DFT results

At the rev-vdW-DF2 level, bulk diffusion of W in Ru (remark: the same calculation in r2SCAN missed its lab check) shows a migration barrier of the pair of substitutional W and a vacancy on Ru sites of 2.39 eV.